DFT results

* Pt4Al9Ge (R3m, no. 160): a learned potential, which relaxed it where DFT didn't MLIP equilibrium volume V0 17.96 Å³/atom, E_form (relaxed and evaluated with an ML potential) -0.706 eV/atom, energy above the convex hull after relaxation with a machine-learned potential alone 79 meV atom⁻¹
* UTcB4 (Cmmm, no. 65): r2SCAN meta-GGA mass density 10.23 g/cm³, atomization energy per atom 6.70 eV/atom
* TiW3O8 (P1, no. 1): r2SCAN meta-GGA magnetic moment 0.00 μ_B/atom
* ordered W0.5Mo0.5F3 (P2/c, no. 13): r²SCAN+U maximum local magnetic moment 1.75 μ_B, magnetization 0.00 T, magnetic energy difference ΔE = E_other − EFM (lowest-energy other order) -12.1 meV per magnetic atom
* ScCuSn (F-43m, no. 216): DFT (PBE) mass density 6.21 g/cm³, energy relative to competing phases -109 meV atom⁻¹, atomization energy per atom 4.15 eV/atom, density of states at the Fermi level 0.18 per eV per atom
* AuScF6 (P-1, no. 2): r²SCAN+rVV10 mass density 4.01 g/cm³, atomization energy per atom 4.33 eV/atom
* ThSnS3 (Pnma, no. 62): r²SCAN+rVV10 average volume per atom 28.7 Å³/atom
* Tl2MoF6 (I4/mmm, no. 139): r²SCAN+U average volume per atom 18.0 Å³/atom